Relaxed structures from a DFT study of Hf at the coincidence interface of Mo(110) with bcc Ta(110)

They can include metastable forms and reference structures, such as a clean host or a free molecule. Learned potentials proposed many of the starting structures, and made any amorphous part.

A periodic cell (HfMo54Ta32), relaxed in r2SCAN with the first 17 atoms held:
87
Lattice="8.1857 0 0 -2.7286 7.7175 0 -0.6268 1.2572 22.9193" pbc="T T T"
Ta 3.364 1.287 19.558
Ta 6.138 2.074 19.581
Ta 0.764 3.126 19.567
Ta 3.575 4.18 19.581
Ta -1.836 4.964 19.558
Ta 0.819 6.128 19.581
Ta 3.491 6.987 19.611
Ta -2.021 7.843 19.581
Mo 5.173 5.881 21.932
Mo 1.683 8.348 21.932
Mo 3.439 3.192 22.01
Mo 6.141 3.328 22.01
Mo -0.281 5.822 22.01
Mo 2.494 5.797 21.977
Mo -1.053 8.415 22.01
Mo 4.36 8.436 21.977
Mo 0.693 3.268 22.154
Mo 0.418 0.72 1.303
Mo 3.183 0.694 1.296
Mo 5.891 0.717 1.306
Mo -0.529 3.321 1.299
Mo 2.238 3.292 1.305
Mo 4.957 3.298 1.313
Mo -1.411 5.876 1.309
Mo 1.335 5.854 1.305
Mo 4.057 5.864 1.284
Mo 1.331 2.008 3.519
Mo 4.064 2.007 3.51
Mo 6.79 2.003 3.518
Mo 0.417 4.586 3.511
Mo 3.148 4.581 3.516
Mo 5.875 4.58 3.514
Mo -0.495 7.152 3.511
Mo 2.239 7.152 3.513
Mo 4.966 7.152 3.527
Mo 3.145 0.718 5.748
Mo 5.881 0.725 5.745
Mo -0.492 3.292 5.746
Mo 2.225 3.275 5.718
Mo 4.976 3.288 5.746
Mo -1.397 5.874 5.748
Mo 1.323 5.874 5.746
Mo 4.075 5.889 5.717
Mo 0.419 0.723 5.754
Mo 1.327 2.006 7.987
Mo 4.075 1.962 7.979
Mo 6.795 2.004 7.988
Mo 0.373 4.588 7.982
Hf 3.148 4.582 7.983
Mo 5.927 4.583 7.985
Mo -0.492 7.162 7.971
Mo 2.222 7.198 7.98
Mo 4.977 7.161 7.99
Mo 0.438 0.703 10.197
Mo 3.148 0.721 10.206
Mo 5.883 0.721 10.212
Mo -0.48 3.286 10.205
Mo 2.215 3.279 10.239
Mo 4.976 3.304 10.222
Mo -1.399 5.866 10.205
Mo 1.301 5.88 10.209
Mo 4.057 5.896 10.23
Ta 6.897 1.948 12.484
Ta 1.417 1.999 12.548
Ta 4.122 2.1 12.495
Mo 5.804 4.474 12.459
Ta 0.29 4.565 12.53
Ta 3.051 4.671 12.505
Ta 4.998 7.031 12.506
Ta -0.497 7.137 12.587
Ta 2.199 7.24 12.559
Ta -1.853 5.192 14.946
Ta 3.402 1.088 14.99
Ta 6.067 2.183 15.042
Ta 0.711 3.163 15.044
Ta 0.909 5.983 14.986
Ta 3.557 6.934 15.031
Ta -2.054 8.053 14.978
Ta 3.584 3.971 15.053
Ta 7.549 1.196 17.293
Ta 2.09 2.158 17.299
Ta 4.859 3.115 17.275
Ta -0.579 4.093 17.275
Ta 2.164 5.054 17.302
Ta 4.889 6.022 17.275
Ta -0.597 6.981 17.282
Ta 2.112 7.928 17.289

A periodic cell (HfMo54Ta32), relaxed in r2SCAN with the first 17 atoms held:
87
Lattice="8.1857 0 0 -2.7286 7.7175 0 -0.6268 1.2572 22.9193" pbc="T T T"
Ta 3.364 1.287 19.558
Ta 6.138 2.074 19.581
Ta 0.764 3.126 19.567
Ta 3.575 4.18 19.581
Ta -1.836 4.964 19.558
Ta 0.819 6.128 19.581
Ta 3.491 6.987 19.611
Ta -2.021 7.843 19.581
Mo 5.173 5.881 21.932
Mo 1.683 8.348 21.932
Mo 3.439 3.192 22.01
Mo 6.141 3.328 22.01
Mo -0.281 5.822 22.01
Mo 2.494 5.797 21.977
Mo -1.053 8.415 22.01
Mo 4.36 8.436 21.977
Mo 0.693 3.268 22.154
Mo 0.42 0.719 1.306
Mo 3.186 0.691 1.296
Mo 5.891 0.719 1.306
Mo -0.531 3.321 1.298
Mo 2.237 3.292 1.306
Mo 4.954 3.3 1.313
Mo -1.409 5.874 1.309
Mo 1.337 5.854 1.302
Mo 4.058 5.867 1.285
Mo 1.334 2.003 3.511
Mo 4.055 2.012 3.511
Mo 6.787 2.005 3.512
Mo 0.42 4.582 3.52
Mo 3.145 4.582 3.523
Mo 5.866 4.585 3.514
Mo -0.488 7.148 3.512
Mo 2.244 7.15 3.523
Mo 4.971 7.149 3.519
Mo 0.427 0.716 5.747
Mo 3.15 0.715 5.749
Mo 5.862 0.699 5.718
Mo -0.477 3.317 5.718
Mo 2.24 3.299 5.746
Mo 4.96 3.3 5.747
Mo -1.392 5.871 5.747
Mo 4.054 5.864 5.745
Mo 1.332 5.866 5.753
Mo 1.377 2.005 7.98
Mo 4.009 2.006 7.979
Hf 6.788 2.007 7.983
Mo 0.423 4.589 7.988
Mo 3.141 4.583 7.989
Mo 5.861 4.627 7.986
Mo 2.237 7.146 7.987
Mo 4.99 7.109 7.984
Mo -0.479 7.15 7.971
Mo 0.443 0.7 10.206
Mo 3.149 0.718 10.206
Mo 5.871 0.694 10.238
Mo -0.461 3.305 10.231
Mo 2.235 3.298 10.212
Mo 4.972 3.304 10.223
Mo -1.398 5.864 10.205
Mo 1.305 5.876 10.199
Mo 4.045 5.87 10.205
Ta 6.903 1.944 12.503
Ta 4.122 2.099 12.494
Mo 5.801 4.476 12.46
Ta 0.296 4.561 12.517
Ta 3.057 4.666 12.487
Ta 5.003 7.025 12.516
Ta 2.204 7.234 12.545
Ta 1.423 1.994 12.562
Ta -0.494 7.135 12.587
Ta -1.851 5.191 14.946
Ta 3.4 1.089 14.99
Ta 6.061 2.184 15.049
Ta 0.705 3.161 15.045
Ta 3.581 3.973 15.046
Ta 0.911 5.983 14.98
Ta 3.557 6.937 15.029
Ta -2.055 8.053 14.983
Ta 7.548 1.196 17.295
Ta 2.091 2.157 17.301
Ta 4.857 3.116 17.275
Ta -0.58 4.092 17.275
Ta 2.164 5.054 17.299
Ta 4.889 6.021 17.275
Ta -0.596 6.98 17.282
Ta 2.112 7.928 17.287

A periodic cell (HfMo54Ta32), relaxed in r2SCAN with the first 17 atoms held:
87
Lattice="8.1857 0 0 -2.7286 7.7175 0 -0.6268 1.2572 22.9193" pbc="T T T"
Ta 3.364 1.287 19.558
Ta 6.138 2.074 19.581
Ta 0.764 3.126 19.567
Ta 3.575 4.18 19.581
Ta -1.836 4.964 19.558
Ta 0.819 6.128 19.581
Ta 3.491 6.987 19.611
Ta -2.021 7.843 19.581
Mo 5.173 5.881 21.932
Mo 1.683 8.348 21.932
Mo 3.439 3.192 22.01
Mo 6.141 3.328 22.01
Mo -0.281 5.822 22.01
Mo 2.494 5.797 21.977
Mo -1.053 8.415 22.01
Mo 4.36 8.436 21.977
Mo 0.693 3.268 22.154
Mo 0.415 0.72 1.307
Mo 3.184 0.69 1.296
Mo 5.889 0.717 1.3
Mo -0.531 3.322 1.298
Mo 2.238 3.289 1.304
Mo 4.956 3.298 1.314
Mo -1.412 5.875 1.308
Mo 1.335 5.852 1.307
Mo 4.056 5.865 1.285
Mo 1.334 2.003 3.51
Mo 4.061 2.007 3.515
Mo 6.786 2.005 3.522
Mo 0.42 4.582 3.51
Mo 3.151 4.576 3.518
Mo 5.865 4.585 3.515
Mo 2.24 7.148 3.523
Mo -0.497 7.152 3.507
Mo 4.962 7.154 3.523
Mo 0.413 0.719 5.745
Mo 3.153 0.724 5.748
Mo -0.508 3.274 5.716
Mo 2.245 3.288 5.748
Mo 4.965 3.289 5.745
Mo 1.345 5.889 5.715
Mo 4.057 5.872 5.745
Mo 5.875 0.721 5.754
Mo -1.407 5.874 5.75
Mo 1.346 1.965 7.979
Mo 4.061 1.999 7.982
Mo 6.78 2.002 7.991
Hf 0.417 4.584 7.982
Mo 3.194 4.575 7.986
Mo 5.828 4.588 7.986
Mo -0.506 7.198 7.968
Mo 2.242 7.158 7.986
Mo 4.962 7.158 7.986
Mo 0.436 0.7 10.206
Mo 3.147 0.725 10.205
Mo 5.882 0.717 10.2
Mo -0.494 3.266 10.232
Mo 2.231 3.296 10.211
Mo 4.969 3.302 10.225
Mo -1.405 5.864 10.204
Mo 1.316 5.899 10.236
Mo 4.043 5.875 10.204
Ta 6.897 1.951 12.487
Ta 4.122 2.095 12.484
Mo 5.795 4.482 12.463
Ta 0.287 4.561 12.527
Ta 3.051 4.664 12.508
Ta 4.993 7.032 12.503
Ta 2.196 7.23 12.542
Ta 1.42 1.997 12.56
Ta -0.503 7.136 12.598
Ta -1.854 5.189 14.949
Ta 3.404 1.087 14.989
Ta 6.069 2.182 15.044
Ta 0.712 3.163 15.044
Ta 0.91 5.983 14.981
Ta 3.557 6.931 15.023
Ta -2.055 8.052 14.982
Ta 3.584 3.966 15.054
Ta 7.55 1.194 17.293
Ta 2.092 2.156 17.3
Ta 4.86 3.113 17.275
Ta -0.579 4.091 17.275
Ta 2.164 5.054 17.301
Ta 4.889 6.021 17.274
Ta -0.596 6.98 17.283
Ta 2.113 7.927 17.286

A periodic cell (HfMo54Ta32), relaxed in r2SCAN with the first 17 atoms held:
87
Lattice="8.1857 0 0 -2.7286 7.7175 0 -0.6268 1.2572 22.9193" pbc="T T T"
Ta 3.364 1.287 19.558
Ta 6.138 2.074 19.581
Ta 0.764 3.126 19.567
Ta 3.575 4.18 19.581
Ta -1.836 4.964 19.558
Ta 0.819 6.128 19.581
Ta 3.491 6.987 19.611
Ta -2.021 7.843 19.581
Mo 5.173 5.881 21.932
Mo 1.683 8.348 21.932
Mo 3.439 3.192 22.01
Mo 6.141 3.328 22.01
Mo -0.281 5.822 22.01
Mo 2.494 5.797 21.977
Mo -1.053 8.415 22.01
Mo 4.36 8.436 21.977
Mo 0.693 3.268 22.154
Mo 0.419 0.717 1.308
Mo 3.185 0.691 1.29
Mo 5.889 0.718 1.306
Mo -0.53 3.32 1.297
Mo 2.239 3.289 1.305
Mo 4.956 3.298 1.314
Mo -1.41 5.873 1.309
Mo 1.334 5.853 1.308
Mo 4.057 5.864 1.283
Mo 1.333 2.002 3.515
Mo 4.059 2.007 3.519
Mo 6.79 2 3.513
Mo 0.425 4.576 3.51
Mo 3.144 4.58 3.519
Mo 5.869 4.58 3.513
Mo -0.494 7.146 3.517
Mo 2.239 7.149 3.518
Mo 4.962 7.152 3.518
Mo 0.422 0.722 5.745
Mo 5.871 0.714 5.744
Mo -0.485 3.287 5.747
Mo 2.236 3.288 5.746
Mo 4.953 3.269 5.718
Mo -1.383 5.886 5.718
Mo 1.331 5.868 5.744
Mo 4.05 5.87 5.747
Mo 3.149 0.718 5.756
Mo 1.336 1.999 7.982
Mo 4.048 1.993 7.983
Mo 6.804 1.959 7.985
Mo 0.461 4.577 7.983
Mo 3.097 4.577 7.986
Hf 5.874 4.577 7.985
Mo -0.486 7.155 7.973
Mo 2.231 7.154 7.982
Mo 4.952 7.191 7.984
Mo 0.436 0.701 10.206
Mo 3.148 0.718 10.195
Mo 5.879 0.71 10.212
Mo -0.475 3.277 10.202
Mo 2.227 3.289 10.212
Mo 4.958 3.28 10.25
Mo -1.386 5.881 10.234
Mo 1.305 5.874 10.208
Mo 4.037 5.871 10.202
Ta 6.901 1.936 12.505
Ta 1.416 1.989 12.546
Ta 4.119 2.092 12.486
Mo 5.8 4.469 12.461
Ta 0.289 4.551 12.527
Ta 3.046 4.663 12.506
Ta 4.991 7.019 12.515
Ta 2.197 7.229 12.543
Ta -0.501 7.127 12.582
Ta -1.85 5.193 14.947
Ta 3.401 1.086 14.988
Ta 6.064 2.187 15.049
Ta 0.713 3.16 15.042
Ta 0.912 5.98 14.98
Ta 3.555 6.938 15.028
Ta -2.056 8.053 14.978
Ta 3.588 3.972 15.053
Ta 7.55 1.196 17.294
Ta 2.092 2.158 17.299
Ta 4.859 3.117 17.276
Ta -0.577 4.094 17.275
Ta 2.164 5.055 17.301
Ta 4.89 6.023 17.276
Ta -0.595 6.981 17.28
Ta 2.113 7.928 17.286

A periodic cell (HfMo54Ta32), relaxed in r2SCAN with the first 17 atoms held:
87
Lattice="8.1857 0 0 -2.7286 7.7175 0 -0.6268 1.2572 22.9193" pbc="T T T"
Ta 3.364 1.287 19.558
Ta 6.138 2.074 19.581
Ta 0.764 3.126 19.567
Ta 3.575 4.18 19.581
Ta -1.836 4.964 19.558
Ta 0.819 6.128 19.581
Ta 3.491 6.987 19.611
Ta -2.021 7.843 19.581
Mo 5.173 5.881 21.932
Mo 1.683 8.348 21.932
Mo 3.439 3.192 22.01
Mo 6.141 3.328 22.01
Mo -0.281 5.822 22.01
Mo 2.494 5.797 21.977
Mo -1.053 8.415 22.01
Mo 4.36 8.436 21.977
Mo 0.693 3.268 22.154
Mo 0.417 0.718 1.307
Mo 3.182 0.693 1.296
Mo 5.889 0.718 1.305
Mo -0.529 3.32 1.299
Mo 2.238 3.29 1.3
Mo 4.954 3.299 1.314
Mo -1.409 5.874 1.308
Mo 1.338 5.852 1.307
Mo 4.059 5.865 1.284
Mo 1.329 2.005 3.52
Mo 4.056 2.01 3.515
Mo 6.782 2.006 3.513
Mo 0.424 4.579 3.516
Mo 3.149 4.58 3.526
Mo 5.874 4.578 3.514
Mo -0.487 7.146 3.507
Mo 2.238 7.151 3.514
Mo 4.967 7.151 3.518
Mo 0.434 0.742 5.716
Mo 3.15 0.724 5.749
Mo 5.867 0.725 5.747
Mo -0.488 3.296 5.745
Mo 4.963 3.289 5.744
Mo 4.043 5.844 5.715
Mo -1.389 5.861 5.75
Mo 1.33 5.859 5.745
Mo 2.239 3.293 5.755
Mo 1.333 2.011 7.987
Mo 4.048 2.006 7.982
Mo 6.768 2.048 7.985
Mo 5.898 4.536 7.986
Mo 0.425 4.576 7.984
Mo 3.143 4.569 7.993
Mo -0.441 7.15 7.968
Mo 2.192 7.153 7.978
Hf 4.97 7.15 7.983
Mo 0.455 0.72 10.236
Mo 3.152 0.721 10.205
Mo 5.881 0.715 10.21
Mo -0.478 3.285 10.205
Mo 2.232 3.296 10.201
Mo 4.973 3.297 10.226
Mo -1.397 5.858 10.203
Mo 1.301 5.872 10.208
Mo 4.029 5.851 10.231
Ta 6.897 1.942 12.507
Ta 1.415 1.99 12.545
Ta 4.119 2.097 12.483
Mo 5.81 4.47 12.463
Ta 0.297 4.557 12.515
Ta 3.057 4.666 12.491
Ta 5 7.022 12.514
Ta -0.495 7.129 12.6
Ta 2.2 7.237 12.556
Ta -1.85 5.189 14.95
Ta 3.4 1.091 14.989
Ta 0.707 3.161 15.038
Ta 3.584 3.977 15.048
Ta 0.911 5.982 14.983
Ta 3.557 6.937 15.029
Ta -2.053 8.054 14.978
Ta 6.06 2.183 15.052
Ta 7.551 1.196 17.294
Ta 2.091 2.158 17.299
Ta 4.857 3.117 17.276
Ta -0.579 4.092 17.274
Ta 2.163 5.055 17.299
Ta 4.888 6.023 17.275
Ta -0.596 6.981 17.282
Ta 2.112 7.929 17.287

A periodic cell (HfMo54Ta32), relaxed in r2SCAN with the first 17 atoms held:
87
Lattice="8.1857 0 0 -2.7286 7.7175 0 -0.6268 1.2572 22.9193" pbc="T T T"
Ta 3.364 1.287 19.558
Ta 6.138 2.074 19.581
Ta 0.764 3.126 19.567
Ta 3.575 4.18 19.581
Ta -1.836 4.964 19.558
Ta 0.819 6.128 19.581
Ta 3.491 6.987 19.611
Ta -2.021 7.843 19.581
Mo 5.173 5.881 21.932
Mo 1.683 8.348 21.932
Mo 3.439 3.192 22.01
Mo 6.141 3.328 22.01
Mo -0.281 5.822 22.01
Mo 2.494 5.797 21.977
Mo -1.053 8.415 22.01
Mo 4.36 8.436 21.977
Mo 0.693 3.268 22.154
Mo 0.42 0.718 1.308
Mo 3.184 0.693 1.295
Mo 5.892 0.717 1.304
Mo -0.532 3.323 1.299
Mo 2.236 3.291 1.304
Mo 4.954 3.297 1.314
Mo -1.411 5.874 1.304
Mo 1.335 5.854 1.308
Mo 4.059 5.863 1.285
Mo 1.326 2.009 3.51
Mo 4.059 2.01 3.509
Mo 6.79 2.001 3.513
Mo 0.418 4.584 3.516
Mo 3.144 4.582 3.518
Mo 5.87 4.582 3.523
Mo 2.247 7.146 3.512
Mo -0.49 7.151 3.517
Mo 4.971 7.15 3.524
Mo 0.418 0.717 5.746
Mo 3.134 0.697 5.716
Mo 5.884 0.714 5.748
Mo -0.49 3.3 5.746
Mo 2.232 3.301 5.749
Mo 4.983 3.315 5.714
Mo 1.328 5.863 5.744
Mo 4.063 5.871 5.744
Mo -1.398 5.867 5.755
Mo 1.286 2.012 7.981
Hf 4.058 2.006 7.979
Mo 6.836 2.007 7.986
Mo 0.413 4.59 7.985
Mo 3.132 4.625 7.987
Mo 5.885 4.592 7.991
Mo 2.259 7.112 7.98
Mo 4.98 7.15 7.986
Mo -0.488 7.153 7.973
Mo 0.438 0.704 10.206
Mo 3.135 0.701 10.234
Mo 5.888 0.719 10.21
Mo -0.472 3.292 10.207
Mo 2.232 3.301 10.211
Mo -1.4 5.861 10.194
Mo 1.307 5.877 10.209
Mo 4.049 5.88 10.206
Mo 4.987 3.321 10.251
Mo 5.812 4.489 12.45
Ta 6.908 1.954 12.504
Ta 4.129 2.108 12.498
Ta 0.302 4.571 12.514
Ta 3.059 4.678 12.506
Ta 5.005 7.039 12.501
Ta 1.426 2.007 12.56
Ta -0.489 7.145 12.583
Ta 2.21 7.245 12.558
Ta -1.85 5.194 14.949
Ta 3.402 1.088 14.99
Ta 6.063 2.182 15.05
Ta 0.707 3.166 15.042
Ta 0.914 5.984 14.98
Ta 3.561 6.935 15.028
Ta -2.054 8.057 14.978
Ta 3.583 3.97 15.054
Ta 7.55 1.195 17.294
Ta 2.09 2.157 17.301
Ta 4.858 3.115 17.278
Ta -0.58 4.092 17.274
Ta 2.163 5.054 17.3
Ta 4.889 6.021 17.274
Ta -0.597 6.979 17.28
Ta 2.112 7.927 17.288

A periodic cell (HfMo54Ta32), relaxed in r2SCAN with the first 17 atoms held:
87
Lattice="8.1857 0 0 -2.7286 7.7175 0 -0.6268 1.2572 22.9193" pbc="T T T"
Ta 3.364 1.287 19.558
Ta 6.138 2.074 19.581
Ta 0.764 3.126 19.567
Ta 3.575 4.18 19.581
Ta -1.836 4.964 19.558
Ta 0.819 6.128 19.581
Ta 3.491 6.987 19.611
Ta -2.021 7.843 19.581
Mo 5.173 5.881 21.932
Mo 1.683 8.348 21.932
Mo 3.439 3.192 22.01
Mo 6.141 3.328 22.01
Mo -0.281 5.822 22.01
Mo 2.494 5.797 21.977
Mo -1.053 8.415 22.01
Mo 4.36 8.436 21.977
Mo 0.693 3.268 22.154
Mo 0.419 0.72 1.307
Mo 3.186 0.691 1.294
Mo 5.892 0.717 1.306
Mo -0.532 3.322 1.297
Mo 2.237 3.289 1.305
Mo 4.954 3.299 1.315
Mo -1.411 5.876 1.31
Mo 1.338 5.851 1.308
Mo 4.059 5.865 1.279
Mo 1.331 2.005 3.51
Mo 4.063 2.006 3.511
Mo 6.783 2.007 3.513
Mo 0.417 4.584 3.511
Mo 3.147 4.579 3.527
Mo 5.867 4.583 3.519
Mo -0.487 7.147 3.507
Mo 2.247 7.146 3.519
Mo 4.968 7.152 3.528
Mo 0.403 0.698 5.717
Mo 5.876 0.715 5.746
Mo -0.499 3.301 5.748
Mo 2.254 3.316 5.716
Mo 4.969 3.297 5.744
Mo -1.401 5.864 5.747
Mo 1.336 5.869 5.744
Mo 3.159 0.713 5.752
Mo 4.059 5.866 5.754
Hf 1.331 2.007 7.981
Mo 4.104 2 7.978
Mo 6.74 2.01 7.986
Mo 0.401 4.627 7.981
Mo 3.153 4.582 7.992
Mo 5.872 4.588 7.99
Mo -0.468 7.113 7.969
Mo 2.248 7.146 7.983
Mo 4.969 7.147 7.99
Mo 0.426 0.679 10.235
Mo 3.152 0.719 10.206
Mo 5.882 0.714 10.212
Mo -0.48 3.286 10.204
Mo 2.245 3.316 10.239
Mo 4.976 3.302 10.225
Mo -1.4 5.857 10.205
Mo 1.307 5.878 10.209
Mo 4.045 5.871 10.195
Mo 5.805 4.479 12.45
Ta 6.901 1.947 12.507
Ta 4.127 2.094 12.495
Ta 0.291 4.561 12.529
Ta 3.056 4.663 12.49
Ta 5.001 7.031 12.503
Ta 2.205 7.233 12.545
Ta 1.423 1.996 12.562
Ta -0.492 7.134 12.6
Ta -1.856 5.189 14.946
Ta 3.403 1.09 14.992
Ta 0.707 3.16 15.047
Ta 3.577 3.971 15.048
Ta 0.909 5.984 14.985
Ta 3.556 6.938 15.026
Ta -2.053 8.05 14.981
Ta 6.062 2.185 15.051
Ta 7.55 1.194 17.294
Ta 2.091 2.158 17.301
Ta 4.857 3.116 17.275
Ta -0.58 4.093 17.275
Ta 2.164 5.053 17.3
Ta 4.889 6.021 17.273
Ta -0.596 6.98 17.283
Ta 2.114 7.927 17.287

A periodic cell (HfMo54Ta32), relaxed in r2SCAN with the first 17 atoms held:
87
Lattice="8.1857 0 0 -2.7286 7.7175 0 -0.6268 1.2572 22.9193" pbc="T T T"
Ta 3.364 1.287 19.558
Ta 6.138 2.074 19.581
Ta 0.764 3.126 19.567
Ta 3.575 4.18 19.581
Ta -1.836 4.964 19.558
Ta 0.819 6.128 19.581
Ta 3.491 6.987 19.611
Ta -2.021 7.843 19.581
Mo 5.173 5.881 21.932
Mo 1.683 8.348 21.932
Mo 3.439 3.192 22.01
Mo 6.141 3.328 22.01
Mo -0.281 5.822 22.01
Mo 2.494 5.797 21.977
Mo -1.053 8.415 22.01
Mo 4.36 8.436 21.977
Mo 0.693 3.268 22.154
Mo 0.425 0.733 1.307
Mo 3.191 0.706 1.293
Mo 5.897 0.732 1.305
Mo -0.524 3.335 1.296
Mo 2.244 3.304 1.304
Mo 4.962 3.313 1.312
Mo -1.402 5.888 1.31
Mo 1.345 5.866 1.306
Mo 4.066 5.878 1.282
Mo 1.341 2.028 3.507
Mo 4.07 2.031 3.511
Mo 6.798 2.027 3.515
Mo 0.433 4.603 3.513
Mo 3.159 4.602 3.518
Mo 5.882 4.605 3.515
Mo -0.48 7.172 3.508
Mo 2.255 7.17 3.51
Mo 4.978 7.175 3.521
Mo 0.436 0.753 5.745
Mo 3.167 0.752 5.741
Mo 5.892 0.754 5.745
Mo -0.474 3.327 5.741
Mo 2.257 3.327 5.746
Mo 4.984 3.326 5.743
Mo -1.381 5.899 5.745
Mo 1.347 5.899 5.743
Mo 4.074 5.9 5.741
Mo 1.355 2.047 7.965
Mo 4.078 2.047 7.961
Mo 6.811 2.046 7.963
Mo 0.444 4.621 7.961
Mo 3.166 4.623 7.965
Mo 5.9 4.625 7.965
Mo -0.468 7.192 7.957
Mo 2.258 7.196 7.965
Mo 4.988 7.197 7.963
Mo 0.469 0.762 10.167
Mo 3.18 0.777 10.177
Mo 5.901 0.782 10.166
Mo -0.443 3.341 10.179
Mo 2.272 3.345 10.166
Mo 4.991 3.341 10.166
Mo -1.366 5.924 10.152
Mo 1.339 5.934 10.17
Mo 4.071 5.935 10.178
Ta 4.991 7.193 12.442
Ta 1.476 2.047 12.537
Ta 6.964 2.004 12.474
Ta 4.163 2.169 12.49
Ta 0.425 4.619 12.46
Hf 5.849 4.574 12.476
Ta 3.06 4.752 12.484
Ta 2.22 7.315 12.54
Ta -0.465 7.192 12.551
Ta 3.394 1.076 14.981
Ta 6.046 2.091 15.044
Ta 0.636 3.147 15.015
Ta 3.532 3.919 15.047
Ta 0.896 5.982 14.966
Ta 3.58 6.841 14.999
Ta -2.042 8.024 14.965
Ta -1.855 5.152 15.105
Ta 7.55 1.169 17.284
Ta 2.08 2.142 17.294
Ta 4.848 3.094 17.288
Ta -0.584 4.067 17.294
Ta 2.151 5.041 17.289
Ta 4.875 5.998 17.297
Ta -0.604 6.964 17.284
Ta 2.11 7.908 17.28

A periodic cell (HfMo54Ta32), relaxed in r2SCAN with the first 17 atoms held:
87
Lattice="8.1857 0 0 -2.7286 7.7175 0 -0.6268 1.2572 22.9193" pbc="T T T"
Ta 3.364 1.287 19.558
Ta 6.138 2.074 19.581
Ta 0.764 3.126 19.567
Ta 3.575 4.18 19.581
Ta -1.836 4.964 19.558
Ta 0.819 6.128 19.581
Ta 3.491 6.987 19.611
Ta -2.021 7.843 19.581
Mo 5.173 5.881 21.932
Mo 1.683 8.348 21.932
Mo 3.439 3.192 22.01
Mo 6.141 3.328 22.01
Mo -0.281 5.822 22.01
Mo 2.494 5.797 21.977
Mo -1.053 8.415 22.01
Mo 4.36 8.436 21.977
Mo 0.693 3.268 22.154
Mo 0.416 0.719 1.305
Mo 3.183 0.691 1.295
Mo 5.888 0.718 1.306
Mo -0.533 3.322 1.3
Mo 2.239 3.288 1.306
Mo 4.955 3.298 1.308
Mo -1.409 5.875 1.309
Mo 1.338 5.851 1.306
Mo 4.06 5.864 1.285
Mo 1.325 2.008 3.51
Mo 4.058 2.007 3.519
Mo 6.782 2.005 3.518
Mo 0.424 4.577 3.51
Mo 3.15 4.576 3.523
Mo 5.87 4.582 3.524
Mo -0.493 7.148 3.505
Mo 2.246 7.145 3.513
Mo 4.961 7.153 3.518
Mo 0.41 0.725 5.749
Mo 3.165 0.741 5.717
Mo 5.875 0.723 5.746
Mo -0.498 3.29 5.745
Mo 2.242 3.295 5.745
Mo -1.416 5.842 5.714
Mo 1.337 5.859 5.747
Mo 4.056 5.86 5.745
Mo 4.966 3.291 5.753
Mo 1.309 2.049 7.98
Mo 4.056 2.005 7.985
Mo 6.777 2.009 7.989
Mo 0.434 4.536 7.98
Mo 3.153 4.57 7.99
Mo 5.873 4.577 7.994
Mo 2.285 7.147 7.979
Hf -0.489 7.152 7.973
Mo 4.922 7.152 7.982
Mo 0.433 0.703 10.209
Mo 3.161 0.739 10.23
Mo 5.883 0.716 10.211
Mo -0.48 3.281 10.206
Mo 2.231 3.296 10.212
Mo 4.971 3.299 10.215
Mo -1.417 5.838 10.229
Mo 1.307 5.872 10.21
Mo 4.04 5.87 10.205
Mo 5.806 4.482 12.444
Ta 6.898 1.948 12.49
Ta 4.123 2.099 12.482
Ta 0.297 4.56 12.53
Ta 3.055 4.667 12.493
Ta 4.996 7.032 12.517
Ta 1.418 1.997 12.563
Ta -0.497 7.135 12.599
Ta 2.201 7.235 12.559
Ta -1.851 5.191 14.945
Ta 3.404 1.091 14.988
Ta 6.068 2.185 15.043
Ta 0.713 3.162 15.048
Ta 3.583 3.974 15.047
Ta 0.91 5.984 14.984
Ta 3.556 6.938 15.032
Ta -2.053 8.052 14.983
Ta 7.549 1.197 17.294
Ta 2.092 2.158 17.3
Ta 4.859 3.116 17.273
Ta -0.579 4.093 17.275
Ta 2.166 5.054 17.301
Ta 4.889 6.022 17.274
Ta -0.596 6.98 17.283
Ta 2.112 7.929 17.287
